DFT results

We ran r²SCAN on the (10-11) facet of Hf1 N4 Sc4 (No. 166) (8.2 Å film) and found that its computed VBM–CBM gap is 0.00 eV.

When Ag1 As1 Ba1 Te3 (No. 11) is calculated with GGA-PBEsol, the computed VBM–CBM gap is 0.16 eV.

We ran HSE on the (0 0 1) facet of Ag4 Zr1 (No. 71) (14.5 Å film) and found that its computed VBM–CBM gap is 0.00 eV.

When the (0 0 1) facet of O4 Ta1 Zr1 (No. 14) (7.9 Å film) is calculated with DFT-LDA, the computed VBM–CBM gap is 0.00 eV.

When the (0 0 1) facet of Po1 Y1 (No. 225) (9.4 Å film) is calculated with HSE, the computed VBM–CBM gap is 0.00 eV.

When Hf2 Se6 Sn1 (No. 12) is calculated with mBEEF, the computed VBM–CBM gap is 0.69 eV.

When a (10-10)-oriented film of Co1 Cu1 Ru1 (about 9 Å thick, with Ni for the outermost Cu) is calculated with HSE, the computed VBM–CBM gap is 0.00 eV.

When Ir2 Ru1 W3 (No. 123) is calculated with TM, the computed VBM–CBM gap is 0.00 eV.